Simulation summary

r²SCAN run on hexagonal NaAgBi [No. 187] finished: bulk modulus = 40 GPa
r²SCAN run on tetragonal AgCuCdSiS4 [No. 82] finished: bulk modulus = 73 GPa
r²SCAN run on cubic Mg6TiO8 [No. 225] finished: bulk modulus = 148 GPa
r²SCAN run on Zr2PtSi2 [C2/m] finished: bulk modulus = 170 GPa
r²SCAN run on tetragonal BiCu3Se4 [No. 121] finished: bulk modulus = 64 GPa
r2SCAN+U run on W7Sb(P2O7)8 [P-1] finished: bulk modulus = 61 GPa
r²SCAN run on Sr2La8GeSi5O26 [P1] finished: bulk modulus = 122 GPa
r2SCAN+rVV10 run on monoclinic Cs5Ga3Se7 [No. 12] finished: bulk modulus = 18 GPa
r²SCAN run on hexagonal Ti3Cu4Al2 [No. 193] finished: bulk modulus = 134 GPa
r²SCAN run on orthorhombic Zr3BeO [No. 63] finished: bulk modulus = 140 GPa
r²SCAN run on cubic GdPd [No. 221] finished: bulk modulus = 93 GPa
r²SCAN run on Y2AgS [Cmcm] finished: bulk modulus = 82 GPa
r²SCAN run on monoclinic La2(CN2)3 [No. 12] finished: bulk modulus = 89 GPa
r²SCAN run on Y2MoO6 [C2/c] finished: bulk modulus = 126 GPa
r2SCAN+rVV10 run on rhombohedral La2Cu5Zn12 [No. 166] finished: bulk modulus = 101 GPa
r2SCAN+U run on monoclinic Y7Cu16RhO32 [No. 5] finished: bulk modulus = 172 GPa
r²SCAN run on orthorhombic Ti3Co5 [No. 65] finished: bulk modulus = 172 GPa
r2SCAN+U run on Li2CoTi4O4(PO4)4 [P1] finished: bulk modulus = 112 GPa
r²SCAN run on tetragonal Nb2MoB2 [No. 127] finished: bulk modulus = 274 GPa
r2SCAN+rVV10 run on orthorhombic Ba3Al2P4 [No. 62] finished: bulk modulus = 47 GPa
PBEsol run on hexagonal HoMgNi [No. 189] finished: bulk modulus = 75 GPa
r²SCAN run on monoclinic Y4CoCu3 [No. 6] finished: bulk modulus = 70 GPa
r2SCAN+rVV10 run on NbSe3 [P21/m] finished: bulk modulus = 54 GPa
r²SCAN run on Sm5Zn4In [P4/mmm] finished: bulk modulus = 59 GPa